Crystal, System, Functional, Remark, Result
RuCpEt(CO)2 adsorbed on amorphous SiO2 with 4.1 Si-CH3 per nm², "coverage 0.69 per nm², intact", r²SCAN+rVV10, "not checked against measurements; one small patch, and a learned potential made the glass", binding energy to the surface (negative if bound) -0.61 eV
Si(110) with adsorbed H covering the rest of the surface, "band of the umbrella of SiH3 bonded to Si (one mode per cell) at the reacting site after the step Si2H6(g) → Si2H5* + H* (at two bonded surface atoms (bare Si and bare Si)), 1.3 nm² per periodic cell", DFT-PBEsol, the product may have lower forms, harmonic vibrational frequency 811 cm-1
hydrogen at an interstitial site near the junction of monoclinic-phase HfO2(001) and amorphous SiO2, "in monoclinic HfO2, 2.3 Å from interface 2, bonded to 1 O in the +1 charge state and to 2 Hf in the -1 charge state", DFT-HSE06, one site in one model; its depth differs with its charge, "total spin moment in charge state -1 0.00 Bohr magnetons; length of the shortest bond formed by the H atom, with Hf, charge state -1 2.058 Å; IAO charge on the hydrogen atom (q = -1) -0.30 e"
polar orthorhombic (Pca21) HfO2 with Sn on 3.12% of the cation sites, "zero external stress, random alloy modelled by one Hf31SnO64 SQS", r²SCAN+rVV10, -, effective CN of Sn 6.6; average bond length of Sn 2.118 Å; effective CN of Hf 6.8; average bond length of Hf 2.132 Å; effective CN of O 3.4; average bond length of O 2.130 Å
clean (110) facet of Mo, "reaction HBpin → C6H12BO2* + H* (by C-H scission; HBpin = pinacolborane), in-plane cell area 1.12 nm²", r²SCAN+rVV10, -, C–H separation at the saddle point for the bond that breaks 1.54 Å; lower limit of the transition-state imaginary frequency 994 cm-1
(10-14) TB in WC-type TaN, -, DFT-r2SCAN, not checked against measurements; a lower structure may exist, work of separation 4.52 J/m^2
CHC(O)O adsorbed on Ru(10-11), -, rev-vdW-DF2, -, "smallest bond length between C of the adsorbate and Ru of the surface 2.08 Å; smallest bond length between O of the adsorbate and Ru of the surface 2.07 Å; intra-adsorbate C–H bond length 1.10 Å; C–C bond length in the adsorbate 1.47 Å; r_max(C–O), adsorbate-internal bonds 1.42 Å"
bare W(110), "reaction Si2Cl6 → Si2Cl5* + Cl* at a full inhibitor layer of butanethiol (bound by BuSH → C4H9* + S* + ½ H2; 2.7 per nm²), 1.48 nm² cell", r²SCAN+rVV10, not checked against measurements; an unconfirmed saddle, "transition-state level, with the zero of energy at the separated reactants 0.42 eV; transition-state energy relative to the adsorbed state 1.08 eV; ΔE‡ shift of the TS level by the inhibitor (inhibited − uninhibited, best site on each) 1.13 eV"
"Sc- and F-doped o-ZrO2 (Pca2₁), Sc on 6.25% of cation sites and F on 3.12% of anion sites", "zero external stress, random alloy modelled by one Zr30Sc2O62F2 SQS", DFT-HSE06, -, "mean strain-clamped static permittivity, electronic plus ionic 24.0; static k value along the long a-axis at fixed strain 20.5; static dielectric constant along b at fixed strain 25.5; εcc(0) at fixed strain, c being the polar axis 25.9"
amorphous indium gallium zinc oxide with an atomic ratio of In:Ga:Zn = 3:1:1, "Zn atom (bonded to 4 O; 3.53 Å from the defect) at interstitial H (charge -1; as H on metal; nearest metals In at 1.8 Å, Ga at 1.9 Å, In at 2.8 Å, In at 3.0 Å and In at 3.2 Å)", DFT-r2SCAN, such values missed their lab check; a learned potential made the glass; usually not the lowest form at this charge, ⁶⁷Zn NQCC (C_Q) 36.6 MHz; electric-field-gradient (EFG) asymmetry η 0.46
a free-standing (011) film of 12 cation layers cut from polar orthorhombic (Pca21) ZrO2, "polar axis c, bare, faces named by its polarization as cut", PBEsol on r²SCAN+rVV10 geometries, "not checked against measurements; the film left that phase as it relaxed, and what it became depends on the search", "surface excess energy per unit area relative to the parent crystal, averaged over both sides 1.262 J/m^2; energy difference E − Em (m: bulk monoclinic P21/c phase) 300.7 meV per cation; vacuum level offset ΔE_vac (positive polar face minus negative polar face) -0.01 eV"
Ga2O3 in the amorphous state, "O atom (bonded to 3 Ga; 3.90 Å from the defect) at an O vacancy holding one H (charge +1; as H on metal; the missing O was bonded to 3 Ga; nearest metals Ga at 1.8 Å, Ga at 2.0 Å, Ga at 2.3 Å, Ga at 3.1 Å and Ga at 3.2 Å)", LAK on r²SCAN geometries, such values missed their lab check; a learned potential made the glass, ¹⁷O quadrupole coupling constant (C_Q) 4.17 MHz